AgNiTaO$_{4}$ [P4$_{3}$22, tetragonal] was studied in PBE+U, where its magnetization M equals 0.00 μB per atom.